According to HSE06, the C–F complex (C_O–Fᵢ) in α-quartz SiO₂ (P3₂21) (charge 0, spin 1/2, about C1 symmetry, nucleus: O with 2 Si at 1.61 to 1.62 Å, 2.74 Å from the atom with the most spin) has an isotropic ¹⁷O hyperfine coupling a of -9.27 MHz, an axial ¹⁷O hyperfine coupling b (A∥ = a + 2b) of -2.16 MHz, a quadrupole coupling eQVzz/h of ¹⁷O of -5.15 MHz, a field-gradient asymmetry η of 0.20, a net spin on the atom (in its Voronoi cell) of 0.013 electrons and a net s spin on the atom (in its PAW sphere) of 0.001 electrons.

At the HSE06 level, a Hf vacancy (VHf) in monoclinic HfO₂ (charge -1, spin 1/2, about C1 symmetry, nucleus: O with 2 Hf at 1.91 to 1.96 Å, 2.55 Å from the atom with the most spin) (remark: the state is in doubt) shows an isotropic ¹⁷O hyperfine coupling a of -5.78 MHz, an axial ¹⁷O hyperfine coupling b (A∥ = a + 2b) of -4.16 MHz, a quadrupole coupling eQVzz/h of ¹⁷O of 1.33 MHz, a field-gradient asymmetry η of 0.07, a net spin on the atom (in its Voronoi cell) of 0.022 electrons and a net s spin on the atom (in its PAW sphere) of 0.001 electrons.